Simulation summary

compound & system & theory & remark & result \\
\hline
reaction Al(hfac)(CH3)2* → Al(hfac)(CH3)* + CH3* on Rh(111) & hfac: hexafluoroacetylacetonate & harmonic transition-state theory on RPBE//rev-vdW-DF2 & - & log10 of the backward rate constant in s⁻¹ (300 °C, per site at unit coverages) 8.2; log10 of the reaction probability per collision from the gas (300 °C) -10.6 \\
the reaction Si3H8* → SiH3SiH2* + SiH3* on Ni/Si-terminated NiSi(111) precovered with 1.9 Me-amd per nm² & 1.54 nm² cell, Me-amd: N,N'-dimethylacetamidinate & harmonic transition-state theory on rev-vdW-DF2 & this method missed its lab check on clean surfaces' barriers; the layer rearranges into a higher form than its reference, and a lower one may exist; the search may have missed a lower arrangement of the layer; the barrier may be far too high, as the top wasn't joined to the reactant; no saddle, as the path falls straight to the products & log10 of the backward rate constant in s⁻¹ (300 °C, per site at unit coverages) -3.4; log10 of the reaction probability per collision from the gas (300 °C, if the layer doesn't block it) -5.5 \\